Computed values

With DFT-r2SCAN, we obtain for antiperovskite Na3OBr a shear modulus of 25 GPa and a Young's modulus of 62 GPa.
With r2SCAN+rVV10, we obtain for tetragonal Cu3AsS4 in I-42m, No. 121 a shear modulus of 35 GPa and a Young's modulus of 93 GPa. When Cu3AsS4 (phase not stated) is measured, the shear modulus is 47.5 GPa (298 K, ultrasound) and the Young's modulus is 132 GPa (298 K).
With r2SCAN+rVV10, we obtain for La4Ir2I in R-3m a shear modulus of 16 GPa and a Young's modulus of 41 GPa.
With DFT-r2SCAN, we obtain for rhombohedral TiNb4Mo3 in R-3m, No. 166 a shear modulus of 68 GPa and a Young's modulus of 183 GPa.